Simulation summary

crystal & symmetry & system & method & remark & result \\
\hline
Mg3TiRh4 & P4/mmm & - & PBEsol+DMFT & - & largest screened d-shell local moment in the paramagnetic phase 0.069 Bohr magnetons; maximum instantaneous local moment of a d shell 1.543 Bohr magnetons; m*/m_band 1.111 \\
CrAu3 & Pm-3m & - & vdW-DF2 & without LO-TO splitting & maximum zone-center phonon frequency (no LO-TO splitting) 143 cm-1 \\
PtRhCuAl3 & Pmm2 & - & DFT-r2SCAN & - & density of states within about 0.2 eV of the Fermi energy 0.418 states/eV per atom; Drude plasma energy ħω_p averaged over directions 5.095 eV; (ρλ)_avg over directions 12.29 10⁻¹⁶ Ω m² \\
TiPtPd & P4/nmm & - & HSE12s & - & calculated band-gap energy 0.00 eV \\
ordered CaSe0.5Te0.5 & R-3m & - & DFT-HSE06 & - & calculated band-gap energy 2.38 eV \\
TiNH & F-43m & - & BLYP & without LO-TO splitting & maximum zone-center phonon frequency (no LO-TO splitting) 1040 cm-1 \\
Cu7Co & Fm-3m & - & MACE-MPA-0 (machine-learned potential) & not the ground state; without LO-TO splitting & maximum zone-center phonon frequency (no LO-TO splitting) 243 cm-1 \\
ordered HgS0.25Se0.75 & P-4m2 & - & Stillinger-Weber (force field) & - & average volume per atom 27.4 Å^3/atom \\
Ti2TaGeSi5 & C2 & - & PET-MAD-S 1.6 (machine-learned potential) & - & Hill shear modulus 119.7 GPa; E_Hill 280.3 GPa; Poisson's ratio from the Hill-averaged bulk and shear moduli 0.172; polycrystalline longitudinal sound velocity 6.909 km s⁻¹; transverse wave speed cT in a polycrystalline solid 4.351 km s⁻¹; θD from elastic constants 587.5 K \\
MgYLu2O & P4/mmm & on the lattice of MgYSc2O & SCAN & - & calculated band-gap energy 0.00 eV \\
PbSn3Se4 & Cmmm & - & MS2 & doubtful: it includes the strain energy of another functional's geometry & formation energy per atom -0.43 eV per atom \\
Ti4WNi3 & P4/mmm & - & DFT-r2SCAN & - & formation energy per atom -0.25 eV per atom \\
ordered Zr2Si0.5Ge0.5 & I422 & - & optB86b-vdW & - & density of states within about 0.4 eV of the Fermi energy 0.577 states/eV per atom; Zr2Si–Zr2Ge mixing energy (I4/mcm endmembers as reference) 2.909 meV/atom \\
Y4Au3Cd & P4/mmm & on the lattice of Y4Au3Zn & DFT-r2SCAN & - & average nearest-neighbor distance ⟨dNN⟩ 3.064 Å; average distance from the Cd site to its 8 nearest neighbors 3.186 Å \\
ScRh2NiB & P4/mmm & biaxially strained by -1.5% in the (110) plane & DFT-r2SCAN & - & lowest zone-centre optic mode frequency (negative when imaginary) 78.73 cm-1 \\
RbKAlF5 & Pmmm & +3% shear, axes [010] and [100] & DFT-r2SCAN & - & lowest zone-centre optic mode frequency (negative when imaginary) 73.79 cm-1; mean electronic dielectric constant ε∞ 1.838; n_avg (long-wavelength limit, mean over directions) 1.356 \\